First-principles data

## Nb2CSi (P63/mmc), (11-20) facet, film 4.8 angstroms in thickness
r²SCAN results
surface energy: 2.41 J m⁻²

## CaCl2 (P42/mnm), (101) surface, 10.4 Å film
r²SCAN results
remark: doubtful: the cells may differ in a second way, such as a distortion that only some of them made, so their differences needn't come from the stated change
surface energy: 0.35 J m⁻²

## Mg3Ir2PtIn3 (P-62m), (10-10) surface, 6.6 Å film
r²SCAN results
surface energy: 1.27 J m⁻²

## Zr2Ti3RuN6 (C2/m), (010) facet, film 9.2 angstroms in thickness
r²SCAN results
surface energy: 2.54 J m⁻²

## Y2ScAu (Imm2), (100) facet, film 5.4 angstroms in thickness
PET-OMAD-S (machine-learned potential) results
surface energy: 1.21 J m⁻²

## filled beta-Mn-type Mo3Pt2N, (001) facet, film 8.5 angstroms in thickness
r²SCAN results
surface energy: 2.83 J m⁻²

## WNi2 (P6/mmm), (10-10) facet, film 10.5 angstroms in thickness
HISS results
remark: doubtful: it includes the strain energy of another functional's geometry
surface energy: 2.84 J m⁻²

## NiPtBi2 (P-3m1), (11-20) facet, film 4.3 angstroms in thickness
MACE-MPA-0 (machine-learned potential) results
surface energy: 0.51 J m⁻²